DFT results

TASK gives a Sm dopant on a Ce site (Sm_Ce) in Ni₄MnCe (space group F4̄3m, No. 216) (1-in-4 replacement) an electronic density of states near the Fermi level (within about 0.4 eV) of 0.888 states/eV per atom and a largest on-site spin moment of 5.249 μB. HSE06 predicts that a Si dopant on a Ge site (Si_Ge) in Ir₂Ti₃Ge₃ (space group P6̄2m, No. 189) (1-in-9 replacement) has an electronic density of states near the Fermi level (within about 0.4 eV) of 0.465 states/eV per atom. PBEsol predicts that a Pb dopant on a Sc site (Pb_Sc) in Sc₂C (space group P3̄m1, No. 164) (1-in-18 replacement) has an electronic density of states near the Fermi level (within about 0.4 eV) of 0.777 states/eV per atom. PBEsol predicts that a Zr dopant on a Ti site (Zr_Ti) in AlCo₅NbTi (space group P4/mmm, No. 123) (1-in-4 replacement) has an electronic density of states near the Fermi level (within about 0.4 eV) of 0.634 states/eV per atom, a spin polarisation near the Fermi level of -20.05 %, a total spin magnetic moment of the cell of 3.005 μB and a largest on-site spin moment of 0.494 μB. PBEsol gives β-ZnCePO an electronic density of states near the Fermi level (within about 0.4 eV) of 1.549 states/eV per atom, a spin polarisation near the Fermi level of 71.32 % and a largest on-site spin moment of 0.753 μB. r²SCAN+SOC predicts that MoW₃Ta₃ (space group Cm, No. 8) has an electronic density of states near the Fermi level (within about 0.4 eV) of 0.631 states/eV per atom. rVV10 gives a Zr dopant on an In site (Zr_In) (site 2 of 2) in In₃Te₄ (space group R3̄m, No. 166) (1-in-12 replacement) an electronic density of states near the Fermi level (within about 0.4 eV) of 0.353 states/eV per atom. PBEsol gives AgFe₂S₃ (space group Cmce, No. 64) an electronic density of states near the Fermi level (within about 0.4 eV) of 0.743 states/eV per atom. r²SCAN gives ordered Sr₀.₁₂₅Ca₀.₈₇₅ (space group Fm3̄m, No. 225) an electronic density of states near the Fermi level (within about 0.4 eV) of 1.101 states/eV per atom. r²SCAN gives NbTa₂O₆ (space group P4₂/mnm, No. 136) an electronic density of states near the Fermi level (within about 0.4 eV) of 0.285 states/eV per atom. BLYP predicts that InAu₄Cu₄ (space group Cm, No. 8) has an electronic density of states near the Fermi level (within about 0.4 eV) of 0.279 states/eV per atom. When Mn3Si (Fm-3m) is measured, the ordered moment is 1.7 μB (DO3, for Mn, B site, neutron diffraction). LDA gives D03 Mn₃Si an electronic density of states near the Fermi level (within about 0.4 eV) of 1.111 states/eV per atom, a spin polarisation near the Fermi level of 47.20 % and a largest on-site spin moment of 1.809 μB. r²SCAN+rVV10 gives a Li dopant on a Ga site (Li_Ga) in GaCoMn₂ (space group F4̄3m, No. 216) (1-in-8 replacement) an electronic density of states near the Fermi level (within about 0.4 eV) of 0.539 states/eV per atom, a spin polarisation near the Fermi level of -7.30 %, a total spin magnetic moment of the cell of 62.23 μB and a largest on-site spin moment of 3.625 μB. LDA gives a Pt dopant on a Ni site (Pt_Ni) (next to 4 Ni and 8 Zn) in Zn₃Ni₄Fe (space group P4/mmm, No. 123) (Pt doping level: 25%) an electronic density of states near the Fermi level (within about 0.4 eV) of 0.580 states/eV per atom, a spin polarisation near the Fermi level of -30.03 %, a total spin magnetic moment of the cell of 3.136 μB and a largest on-site spin moment of 2.427 μB. PBEsol predicts that Sc₅Sb₄Te (space group I4/m, No. 87) has an electronic density of states near the Fermi level (within about 0.4 eV) of 0.310 states/eV per atom. HSE06 gives a neutral Cu monovacancy (V_Cu) (next to 4 Al, 7 Cu and 3 Ru) in Al₃Cu₇Ru₂ (space group P3m1, No. 156) (cell size N_atoms = 36) an electronic density of states near the Fermi level (within about 0.4 eV) of 0.305 states/eV per atom. rev-vdW-DF2 predicts that Mo₃TaSe₂S₄Te₂ (space group Cm, No. 8) has an electronic density of states near the Fermi level (within about 0.4 eV) of 0.305 states/eV per atom. PBEsol predicts that a Ta dopant on a Ca site (Ta_Ca) in Au₂CaSr₂ (space group P4/mbm, No. 127) (1-in-6 replacement) has an electronic density of states near the Fermi level (within about 0.4 eV) of 0.658 states/eV per atom. SOGGA11 predicts that a neutral Sc-on-Hf antisite defect (Sc_Hf) in ZrHf₂Sc₃N₆ (space group C2/m, No. 12) (cell size N_atoms = 36) has an electronic density of states near the Fermi level (within about 0.4 eV) of 0.216 states/eV per atom. vdW-DF3-opt1 predicts that Y2PtZn5 (space group P21/m) has an electronic density of states near the Fermi level (within about 0.4 eV) of 0.500 states/eV per atom. PBEsol gives Zn₂NiCuGe (space group P2/m, No. 10) an electronic density of states near the Fermi level (within about 0.4 eV) of 0.281 states/eV per atom. PBEsol predicts that a neutral Ge-on-Si antisite (next to 2 Ge, 4 Mo, 4 Ru and 4 Si) in Mo2Ru3Si3Ge2 (space group P2/m) (30-atom cell) has an electronic density of states near the Fermi level (within about 0.4 eV) of 0.627 states/eV per atom. r²SCAN gives a neutral O interstitial defect (Oᵢ) in CuAg₅Sc₆ (space group Immm, No. 71) (cell size N_atoms = 24) an electronic density of states near the Fermi level (within about 0.4 eV) of 0.718 states/eV per atom. LDA predicts that a neutral Al-on-Y antisite defect (Al_Y) in Al₃GaCu₄Y₂ (space group P4̄m2, No. 115) (cell size N_atoms = 30) has an electronic density of states near the Fermi level (within about 0.4 eV) of 0.440 states/eV per atom.